First-principles data

Within PET-MAD-S 1.6 (machine-learned potential), GaBPSb (P3m1) (+1.6% biaxial strain in the (10-10) plane) is found to have a strain energy E$_s$ of 6.486 meV atom⁻¹ and an average in-plane stress (tensile positive) of 3.246 GPa.

ordered In$_{0.75}$Al$_{0.25}$N (R3m) (-1% biaxial strain in the (10-10) plane) was studied in SevenNet-0 (machine-learned potential), where its strain energy E$_s$ equals 2.204 meV atom⁻¹ and its average in-plane stress (tensile positive) equals -2.428 GPa.